Calculated properties

formula & system & functional & remark & 0 K dissociation energy [eV] \\
\hline
the gas-phase dissociation PFCl2⁺ → PCl2 + F⁺ & - & ωB97M-V//ωB97X-D3(BJ) & not checked against measurements & 12.31 \\
CFCl2⁺ + I dissociation pathway of isolated CFCl2I⁺ & - & ωB97M-V//ωB97X-D3(BJ) & not checked against measurements & 0.03 \\
CF3⁻ + CF3C(O)OCO fragmentation channel of gas-phase (CF3CO)2O⁻ & parent molecule: trifluoroacetic anhydride & ωB97M-V//ωB97X-D3(BJ) & not checked against measurements & 3.22 \\
gas-phase dissociation Hf(NMe2)(OH)⁺ → Hf(NMe2) + OH⁺ & - & ωB97M-V//ωB97X-D3(BJ) & not checked against measurements & 12.42 \\
AlI⁺ + I dissociation pathway of isolated AlI2⁺ & - & ωB97M-V//ωB97X-D3(BJ) & not checked against measurements & 3.07 \\
cleavage of free ZrClI⁺ into ZrI and Cl with the charge retained on the Cl fragment & - & ωB97M-V//ωB97X-D3(BJ) & not checked against measurements; a ground state's spin is unsure & 11.20 \\
gas-phase dissociation WCpH2⁻ → WH2 + Cp⁻ & - & ωB97M-V//ωB97X-D3(BJ) & not checked against measurements & 3.36 \\
BeBr⁺ + Br dissociation pathway of isolated BeBr2⁺ & - & ωB97M-V//ωB97X-D3(BJ) & not checked against measurements & 2.16 \\
the gas-phase dissociation GeH3Ph⁺ → GeH2Ph⁺ + H & - & ωB97M-V//ωB97X-D3(BJ) & not checked against measurements & 1.36 \\
BaCl⁺ + Cl dissociation pathway of isolated BaCl2⁺ & - & ωB97M-V//ωB97X-D3(BJ) & not checked against measurements & 1.06 \\
gas-phase dissociation InHMe2⁺ → InHMe + CH3⁺ & - & ωB97M-V//ωB97X-D3(BJ) & not checked against measurements & 4.11 \\
gas-phase dissociation PhPO3H2⁺ → Ph⁺ + PO(OH)2 & parent molecule: phenylphosphonic acid & ωB97M-V//ωB97X-D3(BJ) & not checked against measurements & 3.28 \\